Calculated properties

Q: What does DFT-PBEsol give for 2H-SiC in P63mc (sheared by +2.25% between the [1-100] and [0001] axes)?
A: The static dielectric constant is 10.6.
In experiments on unstrained SiC (phase not stated), the static permittivity is 9.7 (298 K).

Q: What does DFT-PBEsol give for ordered ZrGe0.5Si0.5O4 in I-4?
A: The static dielectric constant is 17.2.